DFT results

| compound | symmetry | case | theory | result |
|---|---|---|---|---|
| ZnPSe | Pmn2$_1$ | - | MACE-MPA-0 (machine-learned potential) | formation energy -0.12 eV/atom |
| Al$_2$GeS | I$\bar{4}$2d | -1% biaxial strain in the (110) plane | LDA | energy relative to the unstrained cell 1.940 meV/atom; mean in-plane stress, positive in tension -1.479 GPa |